HSE06+D3(BJ) gives an undercoordinated O with one Hf neighbor near the interface of amorphous HfO2 on monolayer MoS2 (distance from interface 1 into the amorphous HfO2: 2.0 Å) (remark: one site in one model; a metastable level; this method missed its lab check) a vertical level above valence band of monolayer MoS2 (charge 0 to -1) of 2.27 eV, a lattice relaxation energy following the vertical 0 → -1 transition of 1.43 eV and a configuration coordinate displacement ΔQ for the 0/-1 transition of 5.3 amu^½ Å.